First-principles data

* gaseous Sc(N(CH3)2)3, 10 Pa in 100 Pa of N2: PBE0-D3(BJ) (remark: not checked against measurements) log10 of the monomeric fraction of all formula units in equilibrium at 100 °C -10.6, log10 of the monomeric fraction of all formula units in equilibrium at 200 °C -6.9, log10 of the monomeric fraction of all formula units in equilibrium at 300 °C -4.5, log10 of the monomeric fraction of all formula units in equilibrium at 400 °C -2.9
* amorphous SiO2 surface bearing 4.1 OH groups per nm², MoCl5 adsorbed on a full inhibitor layer of butanoic acid (bound by nPrCOOH + OH* → C4H7O2* + H2O; 3.4 per nm²), less one molecule per cell,, 1.45 nm² cell, gas at 10 Pa: transition-state theory on r2SCAN+rVV10 (remark: not checked against measurements; one patch of a glass that a learned potential made; the slab has a lower form; with estimated vibrations) log10 θeq of the intact molecule at 400 °C, neglecting reactions -5.2